According to rev-vdW-DF2, the reaction RuCl(CO)* → Ru(CO)* + Cl* on Ru(0001) has a Ru–Cl distance in the transition state, breaking bond of 3.11 Å, an imaginary frequency of the transition state (magnitude, rigid slab) of 70 cm-1, a Bader charge on the adsorbate in the transition state (net) of -0.66 e and a ΔE_ZPE‡ for the forward reaction of -0.01 eV. At the rev-vdW-DF2 level, the reaction RuCl2(CO)3* + SiI3* → RuCl(CO)3* + SiClI3* on Ru/Si-terminated CsCl-type RuSi(110) (remark: further bonds break past the saddle) shows a Ru–Cl distance in the transition state, breaking bond of 3.00 Å, a r(Cl···Si) of the newly forming bond in the transition structure of 2.62 Å, an imaginary frequency of the transition state (magnitude, rigid slab) of 104 cm-1, a Bader charge on the adsorbate in the transition state (net) of -0.89 e and a ΔE_ZPE‡ for the forward reaction of 0.01 eV.